Calculated properties

According to GFN1-xTB (tight binding), In6BP5As2 (space group I4mm) has a V/N of 19.2 Å³/atom.